antiferrodistortive SrTiO3, point defect Ag_Ti, total spin moment of 2 μB in the -1 charge state and 1 μB in the -2 charge state / HISS (remark: depends on the cell's size; may include a distortion of the host itself; such values missed their lab check) / reorganisation energy λ for q = -1, starting at the q = -2 equilibrium geometry 1.11 eV / Huang–Rhys S of the final charge state -1 after a vertical transition at the geometry of charge state -2 40 / effective phonon energy at charge -1, -1/-2 configuration coordinate 22 meV / reorganisation energy λ for q = -2, starting at the q = -1 equilibrium geometry 1.16 eV / Huang–Rhys S of the final charge state -2 after a vertical transition at the geometry of charge state -1 42 / effective phonon energy at charge -2, -1/-2 configuration coordinate 22 meV
4H-SiC, C_Si–F_i pair, at the h site of Si, total magnetic moment 1 μ_B for q = 0 and 0 μ_B for q = -1, metastable configuration for q = -1 / HISS (remark: one charge is never the lowest (negative U); the pair isn't bound at some charges; such values missed their lab check) / reorganisation energy λ for q = 0, starting at the q = -1 equilibrium geometry 1.03 eV / Huang–Rhys S of the final charge state 0 after a vertical transition at the geometry of charge state -1 24 / effective phonon energy at charge 0, 0/-1 configuration coordinate 41 meV / reorganisation energy λ for q = -1, starting at the q = 0 equilibrium geometry 0.59 eV / Huang–Rhys S of the final charge state -1 after a vertical transition at the geometry of charge state 0 14 / effective phonon energy at charge -1, 0/-1 configuration coordinate 37 meV